DFT results

Formula & Space group & Theory & Mean atomic volume [Å³/atom] \\
\hline
ordered Hf₀.₈Zr₀.₂N & R3̄m, rhombohedral & PET-OMat-S (machine-learned potential) & 11.8 \\